| formula | space group | system | functional | enthalpy of solution of Cd substituting for Zr [eV] | enthalpy of solution of Cd substituting for Zr at the solubility limit [eV] | relaxation volume of Cd on the Zr site [Å3] |
|---|---|---|---|---|---|---|
| Hf5ZrN6 | C2/m | dilute Cd solute | DFT (r2SCAN) | 2.16 | 2.16 | 2.5 |